DFT results

Formula & System & Functional & Remark & Result \\
\hline
the reaction Rh(C2H4)2(acac)* → Rh(CH3C(O)CHC(CH2)O)(C2H4)2* + H* on Rh(111) precovered with 6.4 CH3 per nm² & 1.57 nm² cell, acac: acetylacetonate & rev-vdW-DF2 & the barrier may be too high, as the path starts above the reactants' lowest state & length of the breaking C-H bond in the transition state 1.38 Å; magnitude of the TS imaginary frequency with the slab atoms held fixed 591 cm⁻¹; net Bader charge of the adsorbate at the transition state -0.16 e; zero-point energy correction to the forward activation energy -0.16 eV \\
elementary step Ni(CH$_2$CHCH$_2$)* + * → Ni(CH$_2$CHCH)* + H* on NiAl(100) with Al termination & - & rev-vdW-DF2 & - & length of the breaking C-H bond in the transition state 1.66 Å; magnitude of the TS imaginary frequency with the slab atoms held fixed 1094 cm⁻¹; net Bader charge of the adsorbate at the transition state -2.75 e; zero-point energy correction to the forward activation energy -0.20 eV \\
the reaction CCH2CHCCCHCHC* → CCHCHCCCHCHC* + H* on Ir(100) & - & rev-vdW-DF2 & - & length of the breaking C-H bond in the transition state 1.47 Å; magnitude of the TS imaginary frequency with the slab atoms held fixed 821 cm⁻¹; net Bader charge of the adsorbate at the transition state -0.94 e; zero-point energy correction to the forward activation energy -0.16 eV \\
the reaction Ru(cymene)(tmm)* → Ru(cyclo[C(C(CH3)2)CHCHC(CH3)CHCH])(tmm)* + H* on Ru(0001) precovered with 1.9 tmm per nm² & 1.59 nm² cell, cymene: p-cymene, tmm: trimethylenemethane & rev-vdW-DF2 & the barrier may be too high, as the path starts above the reactants' lowest state & length of the breaking C-H bond in the transition state 1.48 Å; magnitude of the TS imaginary frequency with the slab atoms held fixed 805 cm⁻¹; net Bader charge of the adsorbate at the transition state -0.40 e; zero-point energy correction to the forward activation energy -0.25 eV \\
the reaction CH3CH* → CH3C* + H* on Ni/Si-terminated NiSi(010) (axes b < a < c) & - & rev-vdW-DF2 & - & length of the breaking C-H bond in the transition state 1.74 Å; magnitude of the TS imaginary frequency with the slab atoms held fixed 916 cm⁻¹; net Bader charge of the adsorbate at the transition state -1.41 e; zero-point energy correction to the forward activation energy -0.14 eV \\
elementary step CH$_2$CHCH$_2$* + O* → CH$_2$CCH$_2$* + OH* on Pt(111) & - & rev-vdW-DF2 & - & length of the breaking C-H bond in the transition state 1.41 Å; TS H···O distance (bond formation) 1.35 Å; magnitude of the TS imaginary frequency with the slab atoms held fixed 1660 cm⁻¹; net Bader charge of the adsorbate at the transition state -0.54 e; zero-point energy correction to the forward activation energy -0.16 eV \\
reaction Sc(MeCp)3* → Sc(cyclo[C(CH2)CHCHCHCH])(MeCp)2* + H* on Al/Sc-terminated Al3Sc(111) precovered with 6.9 CH3 per nm² & 2.03 nm² cell & rev-vdW-DF2 & the surface itself rearranges; the layer rearranges into a higher form than its reference, and a lower one may exist & length of the breaking C-H bond in the transition state 1.65 Å; magnitude of the TS imaginary frequency with the slab atoms held fixed 1090 cm⁻¹; net Bader charge of the adsorbate at the transition state -0.81 e; zero-point energy correction to the forward activation energy -0.20 eV \\
cyclo[CH$_2$CH$_2$CH$_2$CHCH](a) → cyclo[CH$_2$CH$_2$CHCHCH](a) + H(a) step on a Ni$_2$Al$_3$(10$\bar{1}$1) slab with Al termination & - & rev-vdW-DF2 & - & length of the breaking C-H bond in the transition state 1.84 Å; magnitude of the TS imaginary frequency with the slab atoms held fixed 532 cm⁻¹; net Bader charge of the adsorbate at the transition state -1.49 e; zero-point energy correction to the forward activation energy -0.16 eV \\
Ti(CH$_3$)Cl$_3$* → Ti(CH$_2$)Cl$_3$* + H* on the Si/Ti-terminated C54-TiSi$_2$(131) surface (lattice parameters a < b < c) & - & rev-vdW-DF2 & a lower path, on which other bonds change too, may exist; it probably has a faster way to split & length of the breaking C-H bond in the transition state 1.85 Å; magnitude of the TS imaginary frequency with the slab atoms held fixed 861 cm⁻¹; net Bader charge of the adsorbate at the transition state -1.30 e; zero-point energy correction to the forward activation energy -0.21 eV \\
surface dissociation step CH$_2$CCH* + * → CHCCH* + H* on N/Ti-terminated TiN(100) & - & rev-vdW-DF2 & - & length of the breaking C-H bond in the transition state 1.47 Å; magnitude of the TS imaginary frequency with the slab atoms held fixed 1265 cm⁻¹; net Bader charge of the adsorbate at the transition state -0.63 e; zero-point energy correction to the forward activation energy -0.16 eV \\
reaction Zr(N(CH3)2)4* → Zr(CH3NCH2)(N(CH3)2)3* + H* on Al-terminated D023-ZrAl3(110) & - & rev-vdW-DF2 & the barrier may be too low, as DFT didn't follow the whole path & length of the breaking C-H bond in the transition state 1.61 Å; magnitude of the TS imaginary frequency with the slab atoms held fixed 1010 cm⁻¹; net Bader charge of the adsorbate at the transition state -1.56 e; zero-point energy correction to the forward activation energy -0.18 eV \\
surface dissociation step CH$_3$N(CH$_2$)CH$_2$CH$_2$N(CH$_3$)CH$_3$* + * → CH$_3$N(CH$_3$)CH$_2$CH$_2$N(CH$_2$)CH$_2$* + H* on Co/Si-terminated CoSi$_2$(110) & - & rev-vdW-DF2 & the barrier may be too low, as DFT didn't follow the whole path & length of the breaking C-H bond in the transition state 1.58 Å; magnitude of the TS imaginary frequency with the slab atoms held fixed 628 cm⁻¹; net Bader charge of the adsorbate at the transition state -1.09 e; zero-point energy correction to the forward activation energy -0.18 eV \\
reaction Ru(EtCp)2* → Ru(cyclo[C(CHCH3)CHCHCHCH])(EtCp)* + H* on Al-terminated RuAl(100) precovered with 1.2 (EtCp) per nm² & 1.61 nm² cell & rev-vdW-DF2 & the layer rearranges into a higher form than its reference, and a lower one may exist; the search may have missed a lower arrangement of the layer & length of the breaking C-H bond in the transition state 1.55 Å; magnitude of the TS imaginary frequency with the slab atoms held fixed 1296 cm⁻¹; net Bader charge of the adsorbate at the transition state -0.67 e; zero-point energy correction to the forward activation energy -0.18 eV \\
elementary step CH$_3$CHCH* + * → CH$_3$CCH* + H* on Mo$_5$Si$_3$(110) with Si termination & - & rev-vdW-DF2 & - & length of the breaking C-H bond in the transition state 1.58 Å; magnitude of the TS imaginary frequency with the slab atoms held fixed 836 cm⁻¹; net Bader charge of the adsorbate at the transition state -1.24 e; zero-point energy correction to the forward activation energy -0.15 eV \\
the reaction CpH* → (Cp)* + H* on Ni-terminated δ-Ni2Si(100) (axes b < a < c) precovered with 15.3 Si per nm² & 1.05 nm² cell & rev-vdW-DF2 & - & length of the breaking C-H bond in the transition state 1.35 Å; magnitude of the TS imaginary frequency with the slab atoms held fixed 876 cm⁻¹; net Bader charge of the adsorbate at the transition state -0.46 e; zero-point energy correction to the forward activation energy -0.20 eV \\
Mo(CH$_2$CHCH$_2$)$_4$(ads) → Mo(CH$_2$CHCH$_2$)$_3$(CH$_2$CHCH)(ads) + H(ads) on Mo(110) at an O precoverage of 11.4 nm⁻² & 1.75 nm² cell & rev-vdW-DF2 & the layer has a lower arrangement that the search missed; the layer rearranges into a higher form than its reference, and a lower one may exist; a lower path may have been missed & length of the breaking C-H bond in the transition state 1.68 Å; magnitude of the TS imaginary frequency with the slab atoms held fixed 1000 cm⁻¹; net Bader charge of the adsorbate at the transition state -0.47 e; zero-point energy correction to the forward activation energy -0.28 eV \\